Calculated properties

| Formula | Symmetry | Theory | Remark | E_f [eV per atom] |
|---|---|---|---|---|
| Al1 W1 | Fd-3m | DFT-PBEsol | - | -0.03 |
| As1 Ca2 Cs2 Sb1 | P4mm | mBEEF | - | -0.94 |
| Al2 Co1 Ga1 | Cmcm | SevenNet-l3i5 (machine-learned potential) | - | -0.37 |
| Co3 Mn1 Ni1 | Cm | DFT-PBEsol | doubtful | 0.04 |